Simulation summary

With HISS, we obtain for substitutional Ga on the Si site near the interface of SiO2 on the polar faces of GaN (2.0 Å into the amorphous SiO2 from interface 2, the N face, (000-1), of GaN against SiO2, at a site bonded to 1 N + 3 O) (remark: one site in one model; involves a charge at which the stack's own anions bond to each other; the same calculation in HSE06 missed its lab check) a U_eff (q = 0) of 1.16 eV.
With TASK, we obtain for Ga on As's site near the interface of pseudomorphic In0.5Ga0.5As on InP(001) (6.7 Å into the In0.5Ga0.5As from interface 1, at a site bonded to 2 Ga + 2 In) (remark: one site in one model; the same calculation in HSE06 missed its lab check) a U_eff (q = -1) of 0.39 eV.
With HISS, we obtain for interstitial H near the interface of SiO2 on 4H-SiC(1-100) (1.8 Å into the amorphous SiO2 from interface 2, bonded to 1 O at charge +1, bonded to 1 C at charge -1) (remark: one site in one model; the H stays a proton, with its electrons on the stack's own atoms; not converged with the cell's size; its depth differs with its charge; the same calculation in HSE06 missed its lab check) a U_eff (q = 0) of 0.29 eV.
Calculations on Pt on Si's site near the interface of pseudomorphic Si0.75Ge0.25 on Si(001) (2.1 Å into the Si0.75Ge0.25 from interface 1, at a site bonded to 4 Si) with HSE (remark: one site in one model) yield a U_eff (q = +1) of 0.18 eV, a U_eff (q = 0) of 0.66 eV and a U_eff (q = -1) of 0.31 eV.
With r²SCAN, we obtain for an O-vacancy defect near the Hf0.5Zr0.5O2(100) (orthorhombic)/Al2O3 (amorphous) interface (0.1 Å into the amorphous Al2O3 from interface 2, at a site bonded to 2 Al + 1 Hf + 1 Zr) (remark: one site in one model; the same calculation in HSE06 missed its lab check) a U_eff (q = 0) of 0.77 eV.
With TASK, we obtain for O interstitial near the amorphous HfO2/amorphous InGa3Zn2O8 interface (0.4 Å into the amorphous InGa3Zn2O8 from interface 2, bonded to 1 Ga + 1 Hf + 1 O at charge 0, bonded to 1 Ga + 2 Hf + 1 Zn at charge -2) (remark: one site in one model; the same calculation in HSE06 missed its lab check) a U_eff (q = -1) of -0.46 eV.
Calculations on an O vacancy near the interface of amorphous Y2O3 on amorphous SiO2 (4.3 Å into the amorphous SiO2 from interface 1, at a site bonded to 2 Si) with HISS (remark: one site in one model; not converged with the cell's size; the same calculation in HSE06 missed its lab check) yield a U_eff (q = +1) of -2.24 eV.
Calculations on interstitial H near the Al2O3/InAs(001) interface, the InAs being In-terminated (2.1 Å into the InAs from interface 2, the lower cation-terminated (001) face of InAs against Al2O3, bonded to 1 As at charge +1, bonded to 1 In at charge -1) with TASK (remark: one site in one model; includes a wider rearrangement of the stack; not converged with the cell's size; a charge may be bound only by the small cell; the same calculation in HSE06 missed its lab check) yield a U_eff (q = 0) of -0.75 eV.
Calculations on interstitial O near the interface of SiO2 on the polar faces of Al0.25Ga0.75N (0.3 Å into the amorphous SiO2 from interface 2, the N face, (000-1), of Al0.25Ga0.75N against SiO2, bonded to 1 Ga + 1 O + 1 Si at charge +2, bonded to 1 Ga + 1 Si at charge -2) with HSE (remark: one site in one model; the defect moves or rebonds away from this site; this method missed its lab check) yield a U_eff (q = +1) of 0.44 eV.
With HSE, we obtain for O interstitial near the amorphous HfO2/amorphous InGaZnO4 interface (5.5 Å into the amorphous HfO2 from interface 2, bonded to 2 Hf + 1 O at charge +2, bonded to 3 Hf at charge -2) (remark: one site in one model; the defect moves or rebonds away from this site; its depth differs with its charge; this method missed its lab check) a U_eff (q = +1) of -0.31 eV and a U_eff (q = 0) of 1.16 eV.
Calculations on V_Si close to the interface between pseudomorphic Ge and Si(001) (7.5 Å into the Si from interface 1, at a site bonded to 4 Si) with TASK (remark: one site in one model; the same calculation in HSE06 missed its lab check) yield a U_eff (q = -1) of 0.04 eV.
Calculations on S on O's site near the interface of amorphous HfO2 on monolayer MoS2 (6.0 Å into the amorphous HfO2 from interface 1, at a site bonded to 3 Hf) with HISS (remark: one site in one model; the same calculation in HSE06 missed its lab check) yield a U_eff (q = +1) of -1.24 eV.